gaseous IrI2 (name: iridium diiodide) was studied in ωB97X-D3(BJ), where its Ir-I distance (center to ligand) equals 2.475 Å and its I-Ir-I angle equals 180 degrees.